Mo4TaN5 (Amm2, orthorhombic) | DFT (PBEsol) | near-Fermi-level density of states (DOS, window half-width ≈ 0.4 eV) 0.488 states/eV per atom
Ni4Y2GeSb3 (C222, orthorhombic), palladium-on-nickel substitution (PdNi) (site 2 of 3), 1-in-12 replacement | SG4 | near-Fermi-level density of states (DOS, window half-width ≈ 0.4 eV) 0.449 states/eV per atom
Pt4SSe4Te3 (Pm, monoclinic) | r²SCAN+D3(BJ) | near-Fermi-level density of states (DOS, window half-width ≈ 0.4 eV) 0.302 states/eV per atom
Ga2CuPtY (P4/nmm, tetragonal), scandium-on-yttrium substitution (ScY), 1-in-6 replacement | r2SCAN meta-GGA | near-Fermi-level density of states (DOS, window half-width ≈ 0.4 eV) 0.493 states/eV per atom
FeTa3 (Pm-3n, cubic), tungsten-on-tantalum substitution (WTa), 1-in-24 replacement | HSE06 hybrid DFT | near-Fermi-level density of states (DOS, window half-width ≈ 0.4 eV) 0.483 states/eV per atom
AlCuAu2Te4 (I-42m, tetragonal), zinc-on-copper substitution (ZnCu), 1-in-4 replacement | r2SCAN meta-GGA | near-Fermi-level density of states (DOS, window half-width ≈ 0.4 eV) 0.474 states/eV per atom
Ta3Nb2CrC6 (P3m1) | r2SCAN meta-GGA | near-Fermi-level density of states (DOS, window half-width ≈ 0.4 eV) 0.309 states/eV per atom | spin polarization around the Fermi energy -2.45 % | largest atomic spin magnetic moment 2.287 Bohr magnetons
SrMgZn (P-6m2), Al substituting for Zn, 1 in 12 | r2SCAN meta-GGA | near-Fermi-level density of states (DOS, window half-width ≈ 0.4 eV) 0.705 states/eV per atom